Ga₂NSb (Pmc2₁), -1.2% [100] uniaxial strain by PET-OMat-S (machine-learned potential) (remark: without LO-TO splitting) => highest Γ-point phonon frequency 495 cm^-1